Calculated properties

Compound  Functional  Remark  Result
Si-terminated C49-TiSi$_2$(021) slab (cell edges a < c < b) with adsorbed SiI$_3$OCH(CH$_3$)$_2$  rev-vdW-DF2  -  d(I_ads–Si_surf), shortest 2.96 Å; d(I_ads–Ti_surf), shortest 2.98 Å; r(C–C) within the adsorbate 1.52 Å; adsorbate C–O bond length 1.47 Å; adsorbate O–Si bond length 1.63 Å; longest Si-I bond length in the adsorbate 2.62 Å
SiI4 adsorbed on Ni/Si-terminated NiSi(111)  rev-vdW-DF2  some starts fell apart, so it may be short-lived  d(I_ads–Si_surf), shortest 2.99 Å; longest I-Si bond length in the adsorbate 2.54 Å
I2 adsorbed on Si-terminated IrSi(011) (axes b < a < c)  rev-vdW-DF2  some starts fell apart, so it may be short-lived  d(I_ads–Si_surf), shortest 2.58 Å; d(I_ads–Ir_surf), shortest 3.02 Å; r(I–I) within the adsorbate 2.96 Å
surface-bound SiI$_4$ on silicon-terminated tetragonal MoSi$_2$(112)  rev-vdW-DF2  an adsorbate has partly split; some starts fell apart, so it may be short-lived  d(I_ads–Si_surf), shortest 2.58 Å; longest I-Si bond length in the adsorbate 3.09 Å
I2 adsorbed on the (10$\bar{1}$2) facet of TaSi$_2$ with Si as the terminating layer  rev-vdW-DF2  -  d(I_ads–Si_surf), shortest 2.87 Å; r(I–I) within the adsorbate 2.91 Å
SiI$_3$N(C(CH$_3$)(NCH(CH$_3$)$_2$))(CH(CH$_3$)$_2$) on Si-terminated CoSi$_2$(111)  rev-vdW-DF2  a lower, chelated state may have been missed  d(I_ads–Si_surf), shortest 2.97 Å; d$_{max}$(C-C) within the adsorbate 1.53 Å; longest C-N bond length in the adsorbate 1.50 Å; adsorbate N–Si bond length 1.71 Å; longest Si-I bond length in the adsorbate 2.55 Å